Calculated properties

When orthorhombic Be2K2O11Si3Zn2 [Imma] is calculated with HSE06, the theoretical minimum direct band gap is 5.53 eV and the bandgap calculated with spin–orbit coupling (SOC) is 5.53 eV.
When orthorhombic FeSc8Sn2 [Immm] is calculated with r²SCAN, the total magnetic moment per atom is 0.42 Bohr magnetons per atom.
We ran r2SCAN+rVV10 on monoclinic As4Ba2Ga2Sr [C2/m] and found that its electron effective mass along [010] is 0.12 m_0, its electron effective mass in a direction tilted 8 degrees from the perpendicular to the ab plane is 0.73 m_0 and its electron effective mass at 8° from the a axis is 1.6 m_0.
We ran r2SCAN+U+rVV10 on MnSb2F12 [P-1] and found that its average Bader charge of Mn is 1.71 e, its average Bader charge of Sb is 3.39 e and its average Bader charge of F is -0.71 e.